First-principles data

| Formula | Space group | Theory | Result |
|---|---|---|---|
| Cu1 Mg2 Pd1 | P4/mmm, no. 123 | RPA@r2SCAN | formation enthalpy -0.4 eV/atom |
| Ba1 F1 Na1 Se1 | P4/nmm, no. 129 | r2SCAN | lowest optical phonon frequency at Γ (imaginary shown as negative) 62.75 cm⁻¹; average electronic part of the relative permittivity 3.721; n_∞ (orientational average) 1.929 |